- monoclinic HfO2 (P21/c), S on O's site next to Zr on Hf's site, in its lowest form at each charge: r²SCAN (remark: not checked against measurements) relaxation volume (charge 0) 4.0 Å³, slope of the formation energy with tensile biaxial strain in the (001) plane (charge 0) -293 meV/%, slope of the formation energy with tensile strain under uniaxial stress along [100] (charge 0) -13 meV/%
- 3C-SiC (F-43m), Ge on Si's site next to a vacancy of Si, in the lowest form on its migration path: r²SCAN (remark: a rival form or path lies close; not checked against measurements) relaxation volume (charge -1, Fermi level at the valence band top) 5.5 Å³, relaxation volume (charge -1, Fermi level at the conduction band bottom) 5.9 Å³